Simulation summary

The (112) surface of HfAl2Ge (hafnium aluminum germanide) (I-4m2) was studied in r2SCAN+rVV10, where its work function equals 4.3 eV.

Within DFT-r2SCAN, the (010) surface of Nb4O5 (niobium oxide) (Cmmm) is found to have a work function of 3.0 eV.

Within r2SCAN+rVV10, the (001) surface of Ba4Pt (P2/m) is found to have a work function of 2.5 eV.

Within DFT-r2SCAN, the (102) surface of Sm-Tl-Ga compound Sm5TlGa2 (I4/mcm) is found to have a work function of 3.2 eV.